Ga5AlP3Sb3 (P3m1) by PET-OMat-S (machine-learned potential) => bulk modulus 56 GPa
ZrZnO3 (R3c) by MACE-MPA-0+D3(BJ) (machine-learned potential) => bulk modulus 162 GPa
Ba2CaPbO (P4/mmm) by revPBE+D3(BJ) => bulk modulus 39 GPa
HfCl4 (P2/c) by PBE+D3(BJ) => bulk modulus 11 GPa